cubic Fe (space group Fm-3m, cubic), lithium on a lattice site, 1 in 27; PBEsol (remark: doubtful); lattice constant a 3.433 angstrom; mean distance between the dopant and its 12 nearest neighbours 2.480 angstrom; lattice volume change on a per-atom basis 2.551 %
Nb2W2Mo3C7 (space group P3m1), Ag substituting for Mo (site 2 of 3), 11.1% Ag; r2SCAN; lattice constant a 2.959 angstrom; cell parameter along the c axis 19.91 angstrom; mean distance between the dopant and its 6 nearest neighbours 2.358 angstrom; lattice volume change on a per-atom basis 0.873 %
orthorhombic NaCN4H3O (space group Pmma, orthorhombic), phosphorus at the carbon position, 1 in 4; HSE06+D3; lattice constant a 6.496 angstrom; lattice parameter b 5.824 angstrom; cell parameter along the c axis 5.567 angstrom; mean separation between the doped site and its nearest neighbour (NN) 1.426 angstrom; lattice volume change on a per-atom basis 2.969 %
tetragonal TaP (space group I41md, tetragonal); r2SCAN; lattice constant a 3.325 angstrom; cell parameter along the c axis 11.40 angstrom; crystal density 11.17 g/cm3; mean nearest-neighbor separation 2.525 angstrom; average distance from Ta to its 6 nearest neighbors 2.532 angstrom [experiment: a = 3.318, c = 11.347 Å (body-centered tetragonal), density 11.1 g/cm³]
orthorhombic ordered Sc0.5Al0.5N (space group Pmc21, orthorhombic), iron at the aluminum position, 1 in 8; PBEsol; lattice constant a 3.427 angstrom; lattice parameter b 6.118 angstrom; cell parameter along the c axis 4.446 angstrom; mean distance between the dopant and its 4 nearest neighbours 2.001 angstrom; lattice volume change on a per-atom basis 0.294 %
Ti3MoNi4Si4 (space group Pm); r2SCAN; lattice constant a 6.104 angstrom; lattice parameter b 3.624 angstrom; cell parameter along the c axis 6.965 angstrom
orthorhombic BaTiO3 (space group C2221, orthorhombic); r2SCAN; lattice constant a 5.762 angstrom; lattice parameter b 9.915 angstrom; cell parameter along the c axis 13.99 angstrom
triclinic NaAuI4O12 (space group P1, triclinic), silicon at the iodine position (site 2 of 4), 1 in 8; HSE06; lattice constant a 5.570 angstrom; lattice parameter b 6.880 angstrom; cell parameter along the c axis 8.188 angstrom; mean distance between the dopant and its 3 nearest neighbours 1.621 angstrom; lattice volume change on a per-atom basis -3.126 %
tetragonal RuSn2 (space group I4/mcm, tetragonal), germanium at the tin position, 6.25% Ge; r2SCAN; lattice constant a 6.346 angstrom; cell parameter along the c axis 5.762 angstrom; mean distance between the dopant and its 15 nearest neighbours 3.190 angstrom; lattice volume change on a per-atom basis -1.191 %
monoclinic Ag2GeSeTe2 (space group Cm, monoclinic); r2SCAN; lattice constant a 7.534 angstrom; lattice parameter b 13.25 angstrom; cell parameter along the c axis 7.069 angstrom
monoclinic Ag5Al3 (space group Cm, monoclinic); r2SCAN; lattice constant a 5.735 angstrom; lattice parameter b 5.735 angstrom; cell parameter along the c axis 8.549 angstrom
wurtzite HgTe (space group P63mc, hexagonal); r2SCAN; lattice constant a 4.644 angstrom; cell parameter along the c axis 7.629 angstrom; crystal density 7.649 g/cm3; mean nearest-neighbor separation 2.848 angstrom; average distance from Hg to its 4 nearest neighbors 2.850 angstrom [experiment: HgTe (F-43m): density 8.079 g/cm³ (single crystal, 290 K)]